compound  system  method  work function Φ [eV]
Sr3AgIn  thin (001)-oriented layer, about 11 Å thick ({110} on the underlying tetragonal axes), with Ga for the outermost In  GGA-PBEsol  2.85